Simulation summary

compound & system & method & remark & mean nearest-neighbor distance of Ga [Å] & shortest nearest-neighbor distance of Ga [Å] & longest nearest-neighbor distance of Ga [Å] & displacement of Ga from the lattice site [Å] & mean nearest-neighbor distance of the replaced atom in the undoped host [Å] \\
\hline
Pmc21 MgZnO$_{2}$ doped with 2.6×10^21 cm^-3 Ga on Zn sites (12.5% substitution) & ordered alloy, periodic array of neutral dopants, at the undoped r2SCAN lattice, site symmetry m & r2SCAN & not checked against measurements & 1.888 & 1.880 & 1.893 & 0.01 & 1.982 \\
wurtzite CdS (P6₃mc) in which 2.78% of the Cd sites hold Ga, a dopant density of 5.5×10²⁰ cm⁻³ & r2SCAN+rVV10 cell dimensions of the dopant-free crystal, periodic dopants in the neutral charge state, local point group 3m & r2SCAN & not checked against measurements & 2.329 & 2.328 & 2.330 & 0.00 & 2.534 \\